{"compound": "GaAlP2", "space_group": "#160", "system": "R3m-ordered, unlike-pair fraction 12%", "method": "MACE-MPA-0 (machine-learned potential)", "energy relative to the R3m order with 25% unlike pairs [meV/atom]": -1.549}
{"compound": "ScInN2", "space_group": "#166", "system": "ε_biax = +1.5% in the (0001) plane", "method": "WC", "calculated band gap [eV]": 1.90}
{"compound": "ilmenite CdSnO3", "space_group": "R-3", "method": "rSCAN", "calculated band gap [eV]": 1.76, "expt.": "band gap = 3.07 eV (ilmenite)"}
{"compound": "SnSi2CO8", "space_group": "#115", "method": "SevenNet-0 (machine-learned potential)", "formation energy [eV per atom]": -1.79}